Computed values

Formula	System	Functional	Remark	¹⁷O QCC (C_Q) [MHz]
amorphous InGaZnO4 of low density (5.53 g/cm³)	O atom (bonded to 1 In, 1 Ga and 1 Zn at 1.84 to 2.17 Å), defect-free, quenched sample 2	r2SCAN with semicore states	such values missed their lab check; a learned potential made the glass	5.79